- subsurface interstitial H under the Ru(10-10) surface, 1.4 H atoms/nm², most stable site up to 2.15 Å deep: BEEF-vdW on rescaled rev-vdW-DF2 geometries (remark: the same calculation in rev-vdW-DF2 missed its lab check on pure metals) absorption energy of H relative to ½ H2(g) (negative = exothermic) 0.62 eV, energy referenced to hydrogen adsorbed on the surface 1.00 eV